{"formula": "substitutional Al on the W site in amorphous W₃₆Si₁₄N₅₀", "case": "averaged over the different sites", "xc": "r²SCAN", "remark": "not checked against measurements; a learned potential made the glass; only 1 site gave a value; sites were chosen for an easy hop of the host's atom", "E_b(solute–V_W), neighbouring pair, positive for attraction [eV]": 0.50, "difference in vacancy-mediated diffusion activation energy from W self-diffusion, taken as barrier difference less vacancy binding energy [eV]": -0.89}
{"formula": "AlMe3 adsorbed on bare 4H-SiC(11-20)", "case": "intact molecule, surface coverage 0.93 nm^-2", "xc": "ωB97M-V//r²SCAN+rVV10", "remark": "the same calculation in r2SCAN+rVV10 missed its lab check", "E_ad with ½ E(Al2Me6) as the gas-phase reference [eV]": -2.83}
{"formula": "SiH₃I on (131)-oriented C54 TiSi₂ with a mixed Si/Ti terminating layer (crystal axes chosen so that a < b < c)", "xc": "rev-vdW-DF2", "remark": "some starts fell apart, so it may be short-lived", "ΔZPVE on adsorption [eV]": 0, "net atoms-in-molecules (AIM) charge of the adsorbate [e]": -0.75, "work function shift on adsorption at 1 adsorbate per 1.11 nm² [eV]": 0.29, "harmonic ν_max of the adsorbate [cm^-1]": 2130}
{"formula": "β-Si₃N₄(0001) with 6.0 × 10¹⁴ cm⁻² OH and 6.0 × 10¹⁴ cm⁻² NH", "case": "reaction O-H* + Hf(MeCp)2Me2 → O-Hf(MeCp)2Me* + CH4 (Hf(MeCp)2Me2 = dimethylbis(methylcyclopentadienyl)hafnium), lateral cell area 1.50 nm², under 10 Pa of gas", "xc": "transition-state theory on rev-vdW-DF2//r²SCAN+rVV10", "remark": "not checked against measurements; the slab has a lower form", "activation energy from the local Arrhenius slope for gaseous product desorption at 250 °C [eV]": 0.03, "log10 of the rate coefficient for desorption of the gaseous product in s⁻¹ at 250 °C": 12.5}
{"formula": "the gas-phase dissociative ionization e⁻ + Ru(allyl)Cl(CO)2 → RuCl(CO)2 + allyl⁺ + 2 e⁻", "xc": "r²SCAN-D4//ωB97X-D3(BJ)", "remark": "not checked against measurements", "thermochemical threshold at 0 K [eV]": 10.42}
{"formula": "am-HfO₂ with a surface OH concentration of 6.7 per nm²", "case": "surface O atom (bonded to 2 H and Hf; donating an H bond to O; 0.1 Å below the adsorbate-free surface's top heavy atom) beside reacted HCl (split into Cl (on Hf) and H (on O)), coverage = 0.84/nm2", "xc": "r²SCAN on r²SCAN+rVV10 geometries", "remark": "one small patch, and a learned potential made the glass; other products may be lower", "ground-state Bader charge of O [e]": -1.34, "Bader charge on O in the core-hole state, including the charge of the hole [e]": -0.97}
{"formula": "indium-doped wurtzite Ga₀.₇₅Sc₀.₂₅N (16.7% of cation sites)", "case": "zero stress, single Ga₂₈Sc₁₂In₈N₄₈ SQS, lowest-energy unconstrained switching path found, 48 f.u. reversed", "xc": "r²SCAN+rVV10", "remark": "not checked against measurements", "transition-state energy for polarization switching, relative to the initial polar state [meV per formula unit]": 91.7}
{"formula": "hexagonal boron nitride", "case": "vacant B site, at the measured lattice, charge -2, spin 1/2, about Cs symmetry, nucleus: N with 2 B at 1.39 to 1.40 Å, with the most spin, mean of 2 alike", "xc": "DD-PBE0 on HSE06 geometries", "remark": "the sign means little, as η is near 1", "¹⁴N NQCC [MHz]": -0.79}
{"formula": "amorphous In-Ga-Zn oxide (In:Ga:Zn = 1:3:2)", "case": "O atom (bonded to 1 In and 2 Ga; 3.80 Å from the defect) at interstitial H (charge -1; as H on metal; nearest metals Zn at 1.6 Å, Ga at 2.2 Å, Zn at 2.7 Å, Ga at 2.9 Å and In at 3.0 Å)", "xc": "r²SCAN", "remark": "such values missed their lab check; a learned potential made the glass; usually not the lowest form at this charge", "¹⁷O C_Q [MHz]": 4.96, "η_Q": 0.58}
{"formula": "gas-phase reaction HN(CH3)2 + Si(NH2)(OSiH3)3 → NH3 + Si(OSiH3)3(N(CH3)2)", "case": "second reactant: a molecular model of an amino group on oxide; surface modeled: silicon oxynitride", "xc": "transition-state theory with Eckart tunneling on ωB97M-V//ωB97X-D3(BJ)", "remark": "not checked against measurements; part of the path wasn't followed, so the barrier may be higher", "log10(k_∞/cm³ molecule⁻¹ s⁻¹) at 100 °C": -29.5, "log10(k_∞/cm³ molecule⁻¹ s⁻¹) at 200 °C": -26.9, "log10(k_∞/cm³ molecule⁻¹ s⁻¹) at 300 °C": -25.1, "log10(k_∞/cm³ molecule⁻¹ s⁻¹) at 400 °C": -23.8}
{"formula": "an N dangling bond (backed by three Ga) near the interface of HfO2 on GaN(0001)", "case": "1.3 Å into the GaN from interface 2, the N face, (000-1), of GaN against HfO2", "xc": "HISS", "remark": "one site in one model; a metastable level in HSE06; the same calculation in HSE06 failed its lab check on Si and SiC", "thermodynamic charge-state transition energy (0/-1) from the valence band top of GaN [eV]": 1.92}
{"formula": "ε-zirconium dihydride", "case": "relaxed using the r2SCAN functional", "xc": "r²SCAN + Boltzmann transport with a constant mean free path", "remark": "not checked against measurements", "three-axis average of the transverse orbital MR at a field-mean free path product of 100 T nm [%]": 1.6, "three-axis average of the transverse orbital MR at a field-mean free path product of 1000 T nm [%]": 72, "longitudinal orbital magnetoresistance Δρ/ρ at Bℓ = 100 T nm, averaged over three axes [%]": 0.89, "longitudinal orbital magnetoresistance Δρ/ρ at Bℓ = 1000 T nm, averaged over three axes [%]": 25}
{"formula": "CH₃NC(CH₃)NCH(a) → CH₃NC(CH₃)NC(a) + H(a) on RhAl(110)-Al/Rh", "xc": "rev-vdW-DF2", "breaking C-H bond distance at the TS [Å]": 1.47, "magnitude of the imaginary vibrational wavenumber at the saddle point, slab kept rigid [cm^-1]": 583, "transition-state net Bader charge of the adsorbate [e]": -0.83, "zero-point energy contribution to the forward activation barrier [eV]": -0.15}
{"formula": "LaZn4", "sg": "Cmcm", "case": "r2SCAN structure, axes c < a < b", "xc": "GGA-PBEsol", "average carrier speed at the Fermi level [×10⁵ m/s]": 4.62}
{"formula": "titanium trialuminide", "sg": "I4/mmm", "case": "anti-site disordering, tetragonal D022, degree of long-range order 0.50 on a scale from 0 for random to 1 for ordered", "xc": "LDA on PBEsol geometries", "remark": "a cell changed shape, which a film might not allow", "density of states at the Fermi level [states/(eV atom)]": 0.58, "excess energy per atom over the defect-free crystal [eV/atom]": 0.169}
{"formula": "second intermediate in the aqueous cleavage of the Ge-Cl bond of Ge(OH)3-Cl by H3PO4", "case": "3 further explicit waters, etchant at 1 mol/L, associative path; at this point: adduct", "xc": "B3LYP-D4/C-PCM", "distance between the central Ge and the leaving Cl [Å]": 2.342}